DFT results

Crystal	Symmetry	Functional	Volume [Å^3/atom]
Ag16In8Al8OSe31	P1, #1	r²SCAN	25.8